First-principles data

With ωB97M-V//ωB97X-D3(BJ), we obtain for the gas-phase dissociation c-C4H6F2 → C4H6F (SMILES F[C]1CCC1) + F (parent molecule: 1,1-difluorocyclobutane) (remark: not checked against measurements) a BDE at 0 K of 5.27 eV. Calculations on rutile TiO2 with 2 Ga for Ti and 1 O vacancy in 12 formula units (lowest arrangement found, stress-free, space group Pmm2, the ideal rutile cell's axes a ≤ b) with DFT (LDA) (remark: not checked against measurements) yield a unit cell parameter a of 4.549 Å, a lattice parameter b of 4.549 Å, a c lattice parameter of 2.928 Å, a V_cell/Z of 30.29 Å³ and a largest deviation of α, β or γ from 90° of 1.2 degrees. Calculations on the gas-phase dissociation ZrI2 → ZrI + I with r2SCAN-D4//ωB97X-D3(BJ) (remark: not checked against measurements; a ground state's spin is unsure) yield a BDE at 0 K of 3.80 eV. With RPBE at r2SCAN's lattice, we obtain for Al(Hf)–H(i) in monoclinic hafnium oxide (space group No. 14) (charge -2, C1 symmetry, local vibrational mode: the 3rd highest of 3) a mode frequency (harmonic) of 985 1/cm.